crystal & symmetry & case & functional & remark & result \\
\hline
GeSi$_5$C$_6$ & P3m1 & - & PBEsol & - & hole mass (harmonic mean over directions) 0.605 m_e \\
montroydite (HgO) & Pnma & - & PBE+D3(BJ) & - & hole mass (harmonic mean over directions) 1.276 m_e \\
Y$_2$CdP$_2$Br$_2$ & R3m & - & r²SCAN & doubtful & hole mass (harmonic mean over directions) 1.505 m_e \\
tetragonal BaSrHf2O6 & I-42m & - & PBEsol & doubtful & hole mass (harmonic mean over directions) 2.308 m_e \\
Al$_2$CS & R3m & (0001) biaxial strain, ε = -1.2% & r2SCAN+D3(BJ) & doubtful & hole mass (harmonic mean over directions) 0.509 m_e \\
WMoTe$_4$ & C2/m & -0.75% strain applied along the [010] axis & rev-vdW-DF2 & doubtful & hole mass (harmonic mean over directions) 0.604 m_e \\
Cd$_2$ZnS$_2$Se & P3m1 & ε$_{biax}$ = +2.25% in the (0001) plane, all other strains zero & LDA & - & hole mass (harmonic mean over directions) 0.230 m_e \\
BaSrTi$_2$O$_6$ & R3m & - & rSCAN & - & hole mass (harmonic mean over directions) 1.177 m_e \\
Sc2SSeTe & - & sheet & PBE+SOC & - & hole mass (harmonic mean over directions) 0.158 m_e \\
Rb$_3$NaMg$_4$F$_{12}$ & Im$\bar{3}$m & (111) biaxial strain, ε = +2.25% & PBE & doubtful & hole mass (harmonic mean over directions) 2.775 m_e \\
Zn$_2$TiSnO$_6$ & R3 & +1.5% strain applied along the [0001] axis & vdW-DF2 & doubtful & hole mass (harmonic mean over directions) 3.601 m_e \\
scheelite SrWO$_4$ & I4$_1$/a & external pressure of 10 GPa & rev-vdW-DF2 & doubtful & hole mass (harmonic mean over directions) 2.197 m_e \\
InGaO3 & Cm & +3% uniaxial strain along [001] & PBEsol & doubtful & hole mass (harmonic mean over directions) 1.822 m_e \\
KN$_3$ & P4/mmm & at the lattice parameters of RbN$_3$ & LDA & - & hole mass (harmonic mean over directions) 1.906 m_e \\
BaSrNb$_4$O$_{12}$ & P2/m & - & PBEsol & - & hole mass (harmonic mean over directions) 1.184 m_e \\
WMoS2Te2 & Cm & +1.5% biaxial strain in the (100) plane & r2SCAN+D3(BJ) & - & hole mass (harmonic mean over directions) 1.120 m_e; energy relative to the unstrained cell 5.587 meV/atom; mean in-plane stress, positive in tension 2.729 GPa \\